Simulation summary

We ran HISS on an N vacancy with 2 H atoms added near the interface between Al2O3 and Al0.25Ga0.75N(0001) (1.5 Å deep in Al0.25Ga0.75N, interface 1, Ga-face (0001) Al0.25Ga0.75N/Al2O3) (remark: one site in one model; the same calculation in HSE06 missed its lab check) and found that its defect transition level (+1/-1) above EV of Al0.25Ga0.75N is 3.56 eV.